First-principles data

According to r2SCAN meta-GGA, LaNiPdAl [P-3m1, #164] has a real part of the dielectric constant at a wavelength of 633 nm of -0.85 and an Im(ε) at 633 nm of 13.

According to r2SCAN meta-GGA, Ba2Ag4Zn3Ga [P-4m2] has a real part of the dielectric constant at a wavelength of 633 nm of -14 and an Im(ε) at 633 nm of 18.

According to r2SCAN meta-GGA, YHf2Ga9 [P4/mmm, #123] has a real part of the dielectric constant at a wavelength of 633 nm of -5.4 and an Im(ε) at 633 nm of 23.

At the r2SCAN meta-GGA level, La2Ir4GaGe3 [P-4m2] shows a real part of the dielectric constant at a wavelength of 633 nm of 2.4 and an Im(ε) at 633 nm of 16.